Computed values

Calculations on an O vacancy near the interface of orthorhombic Hf0.5Zr0.5O2(100) on amorphous Al2O3 (a-Al2O3 side, 5.1 Å from interface 2, site with 3 Al nearest neighbors) with TASK (remark: one site in one model; a lower structure may be missing; the same calculation in HSE06 missed its lab check) yield a defect effective U parameter centered on charge state +1 of 0.09 eV.
Calculations on the aqueous conversion of [Ce(C10H12N2O8)(H2O)2] (distorted dodecahedral, singlet, ligand bound by 2 amine N and 4 carboxyl O) to [Ce(C10H12N2O8)(H2O)] (pentagonal bipyramidal, singlet, ligand bound by 2 amine N and 4 carboxyl O) (balanced by liquid water; ligand, in any protonation state: ethylenediaminetetraacetate) with PBE0-D3(BJ)/SMD//B3LYP-D4 with no outer waters (remark: not checked against measurements) yield a standard free energy change ΔG° at 25 °C of 9.0 kJ mol⁻¹.
With HSE06, we obtain for Ni incorporated on the Al sublattice (Ni(Al)) in sapphire (Al2O3) (charge 0, spin 1/2, about C1 symmetry, nucleus: O with 3 Al at 1.83 to 1.93 Å and 1 Ni at 1.96 Å, 1.96 Å from the atom with the most spin) a smallest-magnitude principal value of the ¹⁷O hyperfine tensor of -34.4 MHz, a principal component of A(¹⁷O) with the second-largest magnitude of -34.6 MHz, a largest-magnitude principal value of the ¹⁷O hyperfine tensor of -68.5 MHz and a core-polarization contribution to the ¹⁷O isotropic hyperfine coupling constant of 8.08 MHz.
With RPBE, we obtain for a single Rh adatom at a square-microfacet (A-type) step on the Pt(111) surface (remark: the same calculation in r2SCAN+rVV10 missed its lab check on metal adatoms; functionals disagree on its spin) an adatom adsorption energy at the lower step edge, referenced to the isolated atom (negative if bound) of -4.380 eV.
Calculations on the Ga–Cd complex (Ga(i)–Cd(Ga)) in wurtzite GaN in #186 (charge +1, spin 1/2, about Cs symmetry, nucleus: N with 3 Ga at 1.90 to 1.92 Å and 1 Cd at 2.21 Å, 2.73 Å from the atom with the most spin, mean of 2 alike) with HSE06 (remark: this charge is never the stable one) yield a ¹⁴N principal hyperfine coupling constant (smallest in magnitude) of 35.7 MHz, an intermediate-magnitude principal value of the ¹⁴N hyperfine tensor of 35.7 MHz, a largest-magnitude principal component of the nitrogen-14 hyperfine interaction of 51.2 MHz and a core-polarization contribution to the ¹⁴N isotropic hyperfine coupling constant of -4.58 MHz.
Calculations on an In atom (bonded to 6 O; 3.91 Å from the defect) at an O vacancy holding two H (charge 0; as two H on metals; the missing O was bonded to 2 In and 1 Zn; nearest metals Zn at 2.0 Å, In at 2.1 Å, Zn at 2.9 Å, In at 3.1 Å and Zn at 3.4 Å) in amorphous InGaZnO_x (In/Ga/Zn molar ratio 2/1/2) with HSE06 on r²SCAN geometries (remark: such values missed their lab check, which had only other elements; a learned potential made the glass; includes a lasting rearrangement of the glass) yield a C_Q(¹¹⁵In) of 350 MHz.
Calculations on the band of the bend of CH bonded to two C and Ir (mixed with the C-C stretch of CH bonded to two C and Ir; the highest in wavenumber of 6 such; one mode per cell) at the reacting site after the step RuCp2 → Ru(C5H5)* + C5H5* on iridium(111) carrying a quarter monolayer of oxygen in fcc hollows, (2×2) (1.0 nm² per periodic cell) with r²SCAN+rVV10 (remark: the product may have lower forms) yield a fraction of the band's vibrational character from the assigned motion of 49 %.
With rev-vdW-DF2, we obtain for H loss from Si3H8* to give SiH3SiHSiH3* and H* on the Si-terminated (112) facet of tetragonal-phase WSi2 already carrying 6.4 Br adatoms per nm² (slab cell with a surface area of 1.24 nm²) (remark: the layer has a lower arrangement that the search missed; the surface itself rearranges; the layer rearranges into a higher form than its reference, and a lower one may exist) a transition-state Si–H bond length for the bond being broken of 1.74 Å, an absolute value of the transition-state imaginary frequency, frozen slab of 360 cm^-1, a q_ads(TS), net Bader charge of -0.11 e and a ΔE_ZPE‡ for the forward reaction of -0.06 eV.
Calculations on an unsupported 1.29-nm-thick nanosheet with (001) faces, made of tetragonal Pt2Si in #139 (9 atomic layers thick, Si-terminated top and bottom, current in the [110] direction at 300 K) with RPBE on rescaled r²SCAN geometries (remark: not checked against measurements) yield a ballistic conductance per unit width G/W of 7.07 G₀/nm, a Sharvin conductance per unit area of 0.419 ×10¹⁵ S/m², a ratio of ballistic conductance per cross-sectional area to that of the bulk of 0.786 and a σ/σ_bulk (same constant τ) of 0.517.
With HSE06 on r²SCAN geometries, we obtain for a Zn atom (bonded to 4 O at 1.97 to 2.11 Å) in amorphous In-Zn oxide (In:Zn = 1:2) (defect-free, quenched sample 5) (remark: such values missed their lab check; a learned potential made the glass) a ⁶⁷Zn C_Q of 16.6 MHz.
Calculations on Cl2 adsorbate on bixbyite Y2O3(111) bearing 3.1 bridging F per nm² from fluorination (intact molecule, surface coverage 0.52 nm^-2) with r²SCAN+rVV10 (remark: partly dissociated, with a bond stretched by over 18%; at best metastable, as a reacted form is lower in r2SCAN+rVV10) yield a total Bader charge summed over the adsorbate atoms, net of nuclear charge of -0.49 e and a vacuum energy level shift on adsorption of 0.42 eV.
With transition-state theory on RPBE with r²SCAN+rVV10's prefactor, we obtain for an isolated Zr adatom at a close-packed step edge of Mo(110) (remark: the same calculation in r2SCAN+rVV10 missed its lab check on barriers; the prefactor is assumed, and may be tenfold off) a step-down rate per path via exchange with a step-edge atom at 25 °C of 0.0029 s⁻¹, a step-down rate per path via exchange with a step-edge atom at 100 °C of 2.7 s⁻¹, a step-down rate per path via exchange with a step-edge atom at 250 °C of 6500 s⁻¹ and a step-down rate per path via exchange with a step-edge atom at 400 °C of 490000 s⁻¹.